{"compound": "NbNiSe2", "space_group": "P21/c", "method": "r2SCAN+rVV10", "electrons per atom (filled shells, Ni 3d)": 8.8, "band centre from the Fermi level (filled shells, Ni 3d) [eV]": -2.19, "electrons per atom (filled shells, Nb 4d)": 4.2, "band centre from the Fermi level (filled shells, Nb 4d) [eV]": -3.19, "electrons per atom (filled shells, Se 4p)": 4.4, "band centre from the Fermi level (filled shells, Se 4p) [eV]": -4.07}
{"compound": "CaK2Te4U", "space_group": "P2/m", "method": "r2SCAN+rVV10", "electrons per atom (filled shells, K 3p)": 6.0, "band centre from the valence band top (filled shells, K 3p) [eV]": -13.89, "electrons per atom (filled shells, U 6d)": 2.4, "electrons per atom (filled shells, U 5f)": 2.9, "band centre from the valence band top (filled shells, U 5f) [eV]": -0.65, "electrons per atom (filled shells, Te 5s)": 1.7}
{"compound": "C16H16ClNO3S", "space_group": "P21", "method": "r2SCAN+rVV10", "electrons per atom (filled shells, C 2p)": 2.7, "band centre from the valence band top (filled shells, C 2p) [eV]": -5.05, "electrons per atom (filled shells, H 1s)": 0.7, "band centre from the valence band top (filled shells, H 1s) [eV]": -5.36, "electrons per atom (filled shells, O 2p)": 4.4, "band centre from the valence band top (filled shells, O 2p) [eV]": -4.01}
{"compound": "Ag2Cs2F6Pb", "space_group": "C2/m", "method": "DFT-r2SCAN", "electrons per atom (filled shells, Pb 6p)": 0.7, "band centre from the valence band top (filled shells, Pb 6p) [eV]": -3.81, "electrons per atom (filled shells, F 2p)": 5.7, "band centre from the valence band top (filled shells, F 2p) [eV]": -3.01}
{"compound": "NaBa2TcH6", "space_group": "Fm-3m", "method": "DFT-r2SCAN", "electrons per atom (filled shells, Ba 5p)": 6.0, "band centre from the valence band top (filled shells, Ba 5p) [eV]": -13.42, "electrons per atom (filled shells, Tc 4d)": 6.7, "band centre from the valence band top (filled shells, Tc 4d) [eV]": -0.91, "electrons per atom (filled shells, H 1s)": 1.4, "band centre from the valence band top (filled shells, H 1s) [eV]": -3.96}
{"compound": "C18H48GeSi4", "space_group": "R3", "method": "r2SCAN+rVV10", "electrons per atom (filled shells, Ge 4s)": 1.1, "band centre from the valence band top (filled shells, Ge 4s) [eV]": -7.17, "electrons per atom (filled shells, Ge 4p)": 2.2, "electrons per atom (filled shells, Si 3p)": 2.3, "electrons per atom (filled shells, C 2p)": 3.5, "band centre from the valence band top (filled shells, C 2p) [eV]": -3.93}
{"compound": "Sc2Si4Ti3", "space_group": "P21/c", "method": "DFT-r2SCAN", "electrons per atom (filled shells, Sc 3d)": 2.0, "band centre from the Fermi level (filled shells, Sc 3d) [eV]": -1.85, "electrons per atom (filled shells, Ti 3d)": 3.0, "band centre from the Fermi level (filled shells, Ti 3d) [eV]": -1.54, "electrons per atom (filled shells, Si 3p)": 3.2, "band centre from the Fermi level (filled shells, Si 3p) [eV]": -2.90}
{"compound": "Ca2O5Se2Ti2", "space_group": "C2/m", "method": "DFT-r2SCAN", "electrons per atom (filled shells, Ti 3d)": 2.0, "band centre from the valence band top (filled shells, Ti 3d) [eV]": -5.29, "electrons per atom (filled shells, O 2p)": 5.0, "band centre from the valence band top (filled shells, O 2p) [eV]": -4.38, "electrons per atom (filled shells, Se 4p)": 4.7, "band centre from the valence band top (filled shells, Se 4p) [eV]": -2.46}
{"compound": "xenotime-type LaO4P", "method": "DFT-r2SCAN", "electrons per atom (filled shells, O 2p)": 4.9, "band centre from the valence band top (filled shells, O 2p) [eV]": -2.33}
{"compound": "CrFe5V6", "space_group": "Immm", "method": "DFT-r2SCAN", "electrons per atom (filled shells, V 3d)": 3.9, "band centre from the Fermi level (filled shells, V 3d) [eV]": -2.28, "electrons per atom (filled shells, Cr 3d)": 5.2, "band centre from the Fermi level (filled shells, Cr 3d) [eV]": -2.13, "electrons per atom (filled shells, Fe 3d)": 6.7, "band centre from the Fermi level (filled shells, Fe 3d) [eV]": -3.12}
{"compound": "P5Pr", "space_group": "P21/m", "method": "DFT-r2SCAN", "electrons per atom (filled shells, Pr 5d)": 1.9, "band centre from the valence band top (filled shells, Pr 5d) [eV]": -2.91, "electrons per atom (filled shells, P 3p)": 3.5, "band centre from the valence band top (filled shells, P 3p) [eV]": -3.92}
{"compound": "cubic elpasolite Cs2F6KY", "method": "DFT-r2SCAN", "electrons per atom (filled shells, Cs 5p)": 5.9, "band centre from the valence band top (filled shells, Cs 5p) [eV]": -4.56, "electrons per atom (filled shells, K 3p)": 6.0, "band centre from the valence band top (filled shells, K 3p) [eV]": -8.67, "electrons per atom (filled shells, Y 4d)": 1.0, "band centre from the valence band top (filled shells, Y 4d) [eV]": -1.13}
{"compound": "AgPPt3", "space_group": "C2/m", "method": "DFT-r2SCAN", "electrons per atom (filled shells, Pt 5d)": 8.9, "band centre from the Fermi level (filled shells, Pt 5d) [eV]": -3.60, "electrons per atom (filled shells, Ag 4d)": 9.9, "band centre from the Fermi level (filled shells, Ag 4d) [eV]": -4.20, "electrons per atom (filled shells, P 3p)": 3.4, "band centre from the Fermi level (filled shells, P 3p) [eV]": -6.33}
{"compound": "BaGdNbO6Sr", "space_group": "P-1", "method": "DFT-r2SCAN", "electrons per atom (filled shells, Ba 5p)": 5.9, "band centre from the valence band top (filled shells, Ba 5p) [eV]": -10.47, "electrons per atom (filled shells, Gd 5d)": 1.3, "band centre from the valence band top (filled shells, Gd 5d) [eV]": -2.35, "electrons per atom (filled shells, Gd 4f)": 7.1, "band centre from the valence band top (filled shells, Gd 4f) [eV]": -1.79}
{"compound": "C6H4N4O3Zn", "space_group": "P21/c", "method": "r2SCAN+rVV10", "electrons per atom (filled shells, N 2p)": 3.1, "band centre from the valence band top (filled shells, N 2p) [eV]": -4.89, "electrons per atom (filled shells, H 1s)": 0.7, "band centre from the valence band top (filled shells, H 1s) [eV]": -6.04}
{"compound": "Mg4Rh2Sr", "space_group": "P42/mnm", "method": "DFT-r2SCAN", "electrons per atom (filled shells, Rh 4d)": 9.1, "band centre from the Fermi level (filled shells, Rh 4d) [eV]": -1.74}